| Compound | Case | Method | Remark | Result |
|---|---|---|---|---|
| (101)-oriented α-cristobalite SiO<sub>2</sub> with a single-silanol surface concentration of 4.9 × 10¹⁴ cm⁻² | C atom (in C12H31MoN4; bonded to N and 3 C; C-N 1.44 Å, C-C 1.54 Å) of the adsorbed product of the step O-H* + Mo(NtBu)2(NMe2)2 → O-Mo(NtBu)(NHtBu)(NMe2)2*, at a coverage of 0.61/nm² | r²SCAN ΔSCF on r²SCAN+rVV10 geometries | not checked against measurements; the product may have lower forms | core-level C 1s binding-energy shift (relative to C bonded to N and 3 C in gaseous Mo(NtBu)2(NMe2)2) 1.02 eV; initial-state part of the C 1s shift (relative to C bonded to N and 3 C in gaseous Mo(NtBu)2(NMe2)2) 1.53 eV; final-state (screening) part of the C 1s shift (relative to C bonded to N and 3 C in gaseous Mo(NtBu)2(NMe2)2) -0.51 eV |
| 0.25 ML O(hcp)/Ru(0001)-(2×2) | C atom (bonded to O and Ru, and to 3 Ru of the surface; one of 2 alike) of intact adsorbed RuCpEt(CO)2, at a coverage of 0.99/nm² | RPBE ΔSCF on r²SCAN+rVV10 geometries | not checked against measurements; at best metastable, as a reacted form is lower | core-level C 1s binding-energy shift (relative to C bonded to O and Ru in gaseous RuCpEt(CO)2, after adding the adsorbate-free surface's work function) -1.91 eV |
| bare Mo(110) | C atom (in C5MoO5; bonded to O and Mo; one of 2 alike) of the adsorbed product of the step Mo(CO)6 → Mo(CO)5* + CO*, coverage 0.89 per nm² | r²SCAN ΔSCF on r²SCAN+rVV10 geometries | not checked against measurements; the product may have lower forms | C 1s core-level shift (work function of the adsorbate-free surface added) with respect to C bound to O and Mo in gaseous molybdenum hexacarbonyl -2.99 eV; initial-state part of the C 1s shift (relative to C bonded to O and Mo in gaseous hexacarbonylmolybdenum, after adding the adsorbate-free surface's work function) -0.29 eV; final-state (screening) part of the C 1s shift (relative to C bonded to O and Mo in gaseous hexacarbonylmolybdenum, after adding the adsorbate-free surface's work function) -2.70 eV |
| monoclinic HfO<sub>2</sub>(-111) hydroxylated to 2.3 bridged and 2.3 terminal OH groups/nm² | C atom (bonded to O and 2 C) of intact adsorbed acetylacetone (enol), at a coverage of 0.76/nm² | HSE06 ΔSCF on r²SCAN+rVV10 geometries | not checked against measurements; at best metastable, as a reacted form is lower; a bond of the surface opens | C 1s CLS (ref. C in gas-phase acacH, bonded to O and 2 C, heavy-neighbour distances 1.25, 1.43 and 1.50 Å) -1.81 eV |